Simulation summary

binary-encounter-Bethe (BEB) theory on Hartree-Fock orbitals with an ωB97M-V threshold run on gaseous [LiI]2, name: lithium iodide dimer (remark: not checked against measurements) finished: total electron impact ionisation cross-section at 10 eV = 0.244 Å², total electron impact ionisation cross-section at 12 eV = 2.47 Å², total electron impact ionisation cross-section at 15 eV = 5.80 Å², total electron impact ionisation cross-section at 20 eV = 9.57 Å², total electron impact ionisation cross-section at 30 eV = 13.2 Å², total electron impact ionisation cross-section at 50 eV = 14.7 Å²
binary-encounter-Bethe (BEB) theory on Hartree-Fock orbitals with an ωB97M-V threshold run on gaseous GaMe2(nPr), name: dimethyl(propyl)gallium (remark: not checked against measurements) finished: total electron impact ionisation cross-section at 10 eV = 0.150 Å², total electron impact ionisation cross-section at 12 eV = 0.674 Å², total electron impact ionisation cross-section at 15 eV = 2.06 Å², total electron impact ionisation cross-section at 20 eV = 6.05 Å², total electron impact ionisation cross-section at 30 eV = 11.6 Å², total electron impact ionisation cross-section at 50 eV = 16.3 Å²
binary-encounter-Bethe (BEB) theory on Hartree-Fock orbitals with an ωB97M-V threshold run on gaseous SbHBr, name: bromohydridoantimony (remark: not checked against measurements) finished: total electron impact ionisation cross-section at 10 eV = 0.264 Å², total electron impact ionisation cross-section at 12 eV = 0.937 Å², total electron impact ionisation cross-section at 15 eV = 2.73 Å², total electron impact ionisation cross-section at 20 eV = 5.14 Å², total electron impact ionisation cross-section at 30 eV = 7.85 Å², total electron impact ionisation cross-section at 50 eV = 9.31 Å²
binary-encounter-Bethe (BEB) theory on Hartree-Fock orbitals with an ωB97M-V threshold run on gaseous Te(vinyl)Cl, name: chloro(vinyl)tellurium (remark: not checked against measurements) finished: total electron impact ionisation cross-section at 10 eV = 0.534 Å², total electron impact ionisation cross-section at 12 eV = 1.22 Å², total electron impact ionisation cross-section at 15 eV = 2.97 Å², total electron impact ionisation cross-section at 20 eV = 5.92 Å², total electron impact ionisation cross-section at 30 eV = 9.77 Å², total electron impact ionisation cross-section at 50 eV = 12.5 Å²